Computed values

Q: What does r2SCAN ΔSCF on r2SCAN+rVV10 geometries give for an O atom (in C2H6AlO3; bonded to H and O; donating an H bond to O) of the adsorbed product of the step O-AlMe2* + O3 → O-AlMe(CH2-OOOH)* (earlier: AlMe3 monomer binds at O-H and loses Me as CH4) on α-cristobalite SiO2(101) surface with 4.9 single silanol groups per nm² (coverage = 0.61/nm2) (remark: its lab check passed, but had no case like this; the product may have lower forms; less sure, as electrons probably drifted into a level that the hole pulls down)?
A: The O 1s core-level binding energy (CLBE, from the surface's pre-adsorption vacuum level, aligned to one measured peak) is 538.98 eV, the oxygen 1s core-electron binding energy shift (ΔCEBE) from the same level in the substrate is 1.01 eV and the relaxation contribution to the O 1s chemical shift with respect to the substrate peak is -0.27 eV.